formula & method & remark & thermochemical onset at 0 K [eV] \\
\hline
gas-phase dissociative electron attachment e⁻ + Ta(NtBu)(NEt2) → Ta(NtBu)⁻ + NEt2 & ωB97M-V//ωB97X-D3(BJ) & not checked against measurements & 3.26 \\
dissociative ionization channel e⁻ + GeH2I → GeH2⁺ + I + 2e⁻ (gas phase, cation as an ion–neutral complex) & B2GP-PLYP-D3(BJ)//ωB97X-D3(BJ) & not checked against measurements & 10.63 \\
dissociative electron ionisation of an isolated HfF4(AsH3) molecule giving neutral HfF3(AsH3), F⁺ and 2 outgoing electrons & B2GP-PLYP-D3(BJ)//ωB97X-D3(BJ) & not checked against measurements & 24.37 \\
the gas-phase dissociative electron attachment e⁻ + F3NO → NF3 + O⁻ & r2SCAN-D4//ωB97X-D3(BJ) & not checked against measurements & 1.85 \\